First-principles data

Q: What does rev-vdW-DF2//r2SCAN+rVV10 give for the reaction O-H* + O-Fe(C5H5)* → (O)2Fe* + CpH (later ligand exchange; following O-H* + FeCp2 → O-Fe(C5H5)* + CpH; the grafted Fe is bonded to one O and one OH of the surface) on amorphous SiO2 with 4.1 OH per nm² (1.45 nm² cell) (remark: r2SCAN+rVV10 missed its lab check on barriers; a spin crossing wasn't calculated; a structure isn't fully relaxed; may be largely strain; one patch of a glass that a learned potential made; the path was followed in a higher electronic state)?
A: The activation barrier is 1.15 eV, the reverse barrier (from the adsorbed products) is 0.95 eV and the overall barrier (largest rise from any state to a later one, desorption included) is 1.63 eV.

Q: What does B3LYP-D4/C-PCM give for the first transition state in the aqueous cleavage of the Si-O bond of Si(CH3)2-O in the ring Si(CH3)2O(SiH2O) (a cluster model of a low-k organosilicate) by HF with H3O⁺ (3 further explicit waters, etchant at 1 mol/L, its parts already together, associative path; at this point: Si-F forms and H transfer)?
A: The Si-O distance (bond to the leaving group) is 1.742 Å, the magnitude of the imaginary frequency is 153 cm-1, the Si-F distance (forming bond) is 2.268 Å and the angle between the forming bond and the bond to the leaving group is 81 degrees.

Task: estimate the HSE06 on r2SCAN geometries result for an O atom (bonded to 2 In and 2 Zn; 3.58 Å from the defect) at an O vacancy with one H 2.2 Å away (charge -1; as H on metal; the missing O was bonded to 1 Ga and 2 Zn; the metals nearest to the vacant site are In at 1.6 Å, In at 1.8 Å, Ga at 2.5 Å, Zn at 2.6 Å and Zn at 3.2 Å) in amorphous indium gallium zinc oxide with an atomic ratio of In:Ga:Zn = 2:1:3 (remark: such values missed their lab check; a learned potential made the glass; the structure isn't a minimum in HSE06; metals trap two of the electrons, and in HSE06 such forms are almost never as stable as charge +1; includes a lasting rearrangement of the glass).
Answer: quadrupole coupling C_Q of ¹⁷O 1.70 MHz

Q: What does r2SCAN on r2SCAN+rVV10 geometries give for reacted SiHCl3 (split into Cl2HSi (on O) and Cl (on In)) on clean bixbyite In₂O₃(111) surface (coverage 0.56 per nm²) (remark: other products may be lower)?
A: The shift of the vacuum level by the adsorbate (relative to the adsorbate-free surface) is 0.03 eV.

Q: What does r2SCAN+rVV10 give for a polar Pca2_1 Hf₀.₅Zr₀.₅O₂(001) slab between the (110) faces of two molybdenum electrodes shorted together (8 cation planes thick, ordered alloy, bcc Mo strained to fit the film, abrupt single-domain model, polarization counted from cubic fluorite, with Pt in place of the metal of the electrode's first plane at its top interface, polarized away from the top interface, planes counted from the interface that the polarization points away from) (remark: not checked against measurements; an electrode reconstructed)?
A: The density of states at the Fermi level in cation plane 7 is 0.0075 per eV per cation and the density of states at the Fermi level in cation plane 8 is 0.16 per eV per cation.

Q: What does DFT (LDA) give for monoclinic P21/c HfO₂ co-doped with Ba (3.12%) and Ta (6.25%) on the cation sublattice (stress-free, one quasi-random Hf29Ta2BaO64 cell) (remark: not checked against measurements)?
A: The shortest edge of the pseudocubic cell is 5.064 Å, the middle edge of the pseudocubic cell is 5.159 Å and the longest edge of the pseudocubic cell is 5.213 Å.

Task: estimate the TASK result for an As vacancy near the interface of pseudomorphic Al₀.₂₅Ga₀.₇₅As on GaAs(001) (5.0 Å into the Al0.25Ga0.75As from interface 1, at a site bonded to 1 Al + 3 Ga) (remark: one site in one model; a metastable level in HSE06; includes a wider rearrangement of the stack; not converged with the cell's size; the same calculation in HSE06 missed its lab check).
Answer: transition level above valence band of GaAs (-1/-2) 1.11 eV

Task: estimate the DFT-r2SCAN result for a S-on-Zn antisite in zinc-blende ZnS (#216) (charge +2).
Answer: Bader charge of Zn (one atom 3.7 Å from the defect's centre) 0.92 e, Bader charge of Zn (mean over 2 atoms 4.0 Å from the defect's centre) 0.95 e, Bader charge of Zn (mean over 2 atoms 4.1 Å from the defect's centre) 0.94 e, Bader charge of S (mean over 2 atoms 4.2 Å from the defect's centre) -0.93 e, Bader charge of Zn (mean over 2 atoms 4.6 Å from the defect's centre) 0.95 e and Bader charge of S (one atom 4.6 Å from the defect's centre) -0.93 e

Q: What does r2SCAN+rVV10 give for the band of the symmetric N-C stretch of CH3 bonded to N (one mode per cell) at the reacting site before the step NMe2* + H* → HNMe2 (earlier: HNMe2 dissociates at a bond to H) on uncovered (110) face of molybdenum (1.1 nm² cell) (remark: not checked against measurements)?
A: The infrared intensity (per cell, field normal to the surface) is 8.9 km/mol.

Q: What does r2SCAN+rVV10//rev-vdW-DF2 give for the reaction IrCp(CO)2* → IrCp(CO)* + CO* on Ir(111) precovered with 5.0 O per nm² (1.61 nm² cell) (remark: the same calculation in rev-vdW-DF2 missed its lab check on clean surfaces' barriers)?
A: The energy of the transition state relative to the gas-phase reactant is -2.92 eV.

Task: estimate the r2SCAN on HSE06 geometries result for N on O's site next to Sr on Zr's site in monoclinic ZrO2 (P21/c) (charge +2, spin 1/2, on the O site with 3 Zr at a mean 2.09 Å, about C1 symmetry, nucleus: Zr with 6 O at 2.07 to 2.20 Å and 1 N at 2.41 Å, 2.41 Å from the atom with the most spin) (remark: the isotropic part lacks core polarization; in a test radical the isotropic part was over 25% off the all-electron value).
Answer: axial ⁹¹Zr hyperfine coupling b (A∥ = a + 2b) 0.78 MHz

Q: What does DFT-HSE06 give for an Al vacancy near the interface of amorphous Al2O3 on amorphous InGaZnO4 (1.8 Å into the amorphous Al2O3 from interface 1) (remark: one site in one model; the glass itself may hold the carrier; this method missed its lab check)?
A: The transition level above valence band of amorphous InGaZnO4 (0/-1) is 0.77 eV.